Computed values

PBEsol run on Zn4HgTeS4 (P1) (remark: doubtful) finished: mean electronic dielectric constant ε_∞ = 7.560, long-wavelength refractive index n_∞ averaged over polarisation directions = 2.750